Bi$_{5}$Sb$_{7}$, (010)-oriented film, ~13 Å thick ({11-20} of the parent hexagonal lattice), outermost Sb replaced by P by PBEsol => mean distance to the nearest neighbour 2.794 Å, height between the outermost atoms 10.50 Å, distance from a replaced site to the nearest atom of the rest of the film 2.597 Å
Ir$_{2}$Ni$_{3}$ (R-3m, #166), (10-11) slab, 4.5 Å slab by r²SCAN => mean distance to the nearest neighbour 2.443 Å, distance between the film's outermost nuclei 3.668 Å, shortest distance between two atoms 2.396 Å